{"formula": "ordered Mg₀.₅Hg₀.₅Te", "sg": "I4̄2d", "case": "(110) surface plane", "xc": "DFT-r2SCAN", "specific surface energy [J m⁻²]": 0.2}
{"formula": "Ag2CdSiO4", "sg": "I-4", "xc": "r2SCANh", "ΔHf [eV/atom]": -1.5}